Simulation summary

Ti7Ru in I4/mmm, tetragonal / MACE-MPA-0 (machine-learned potential) / softest optical mode frequency at q = 0 (negative if unstable): 84.59 cm⁻¹
SiSb2Te4 in R3m, rhombohedral, R3m order with 10% unlike pairs / rev-vdW-DF2 / volume per atom: 30 Å3/atom
RuO4 in C2/c / TASK / effective mass of electrons: 2.99 mₑ
Na2CuSbS4 in Amm2, orthorhombic / PBEsol+DMFT / largest paramagnetic-state d-shell local moment at long times: 0.062 μB / max. d-shell μ_inst: 0.422 μB / quasiparticle mass enhancement: 1.022
Chevrel-phase UMo6S8, +2% biaxial strain in the (10-10) plane / PBEsol / magnetization M: 0.1 μ_B/atom
ScBiO4 in Cmmm, +1% biaxial strain in the (010) plane / PBEsol (remark: doubtful: two programs disagree under PBEsol) / calculated electronic band gap: 0.0 eV
SbTe2 in C2/m / PBEsol / volume per atom: 31 Å3/atom
MgZn2InGaO6 in Pm, monoclinic, +1.5% biaxial strain in the (001) plane, other dimensions held / r2SCAN / effective mass of electrons: 0.23 mₑ